Calculated properties

compound & theory & remark & threshold voltage shift [V] & thickness increase [angstrom] & formation energy E$_f$ per cation (crystalline oxide reference) [eV] \\
\hline
amorphous SiO$_2$/HfO$_2$ with a dipole layer of Gd oxide & r²SCAN & a learned potential made the glass & -0.396 & 2.65 & -0.181 \\
(Lu,Ta)O$_x$-inserted amorphous SiO$_2$/HfO$_2$ (inserted cations: 75% Lu, 25% Ta) & r²SCAN & a learned potential made the glass & -0.188 & 2.66 & 0.180 \\
amorphous SiO$_2$/HfO$_2$ with a dipole layer of Al oxide & r²SCAN & a learned potential made the glass & 0.183 & 1.96 & 0.407 \\
(Al,Be)O$_x$-inserted amorphous SiO$_2$/HfO$_2$ (inserted cations: 75% Al, 25% Be) & r²SCAN & a learned potential made the glass & 0.067 & 1.76 & 0.456 \\
(Al,P)O$_x$-inserted amorphous SiO$_2$/HfO$_2$ (inserted cations: 50% Al, 50% P) & r²SCAN & a learned potential made the glass & -0.025 & 2.97 & -0.285 \\
(Ti,Pa)O$_x$-inserted amorphous SiO$_2$/HfO$_2$ (inserted cations: 75% Ti, 25% Pa) & r²SCAN & a learned potential made the glass & -0.045 & 2.65 & 0.120 \\
amorphous SiO2/HfO2 with an oxide layer of 75% Ba and 25% P & r²SCAN & a learned potential made the glass & -1.17 & 3.25 & -1.67 \\
amorphous SiO2/HfO2 with an oxide layer of 50% B and 50% W & r²SCAN & a learned potential made the glass & -0.256 & 3.34 & 0.129 \\
amorphous SiO2/HfO2 with an oxide layer of 50% Ba and 50% Sn & r²SCAN & a learned potential made the glass & -0.791 & 2.94 & -0.550 \\
(Al,Sc)O$_x$-inserted amorphous SiO$_2$/HfO$_2$ (inserted cations: 50% Al, 50% Sc) & r²SCAN & a learned potential made the glass & -0.108 & 2.04 & 0.355 \\
(Ag,Ta)O$_x$-inserted amorphous SiO$_2$/HfO$_2$ (inserted cations: 50% Ag, 50% Ta) & r²SCAN & a learned potential made the glass & -0.775 & 2.64 & 0.082 \\
(Ge,Ho)O$_x$-inserted amorphous SiO$_2$/HfO$_2$ (inserted cations: 50% Ge, 50% Ho) & r²SCAN & a learned potential made the glass & -0.225 & 2.60 & 0.129 \\
(Ti,Ba)O$_x$-inserted amorphous SiO$_2$/HfO$_2$ (inserted cations: 75% Ti, 25% Ba) & r²SCAN & a learned potential made the glass & -0.493 & 2.57 & -0.462 \\